Crystal & Space group & Theory & Remark & Formation energy [eV atom⁻¹] \\
\hline
rhombohedral Sc₄AlN₅ & R3̄m & LDA & doubtful: it includes the strain energy of another functional's geometry & -2.1 \\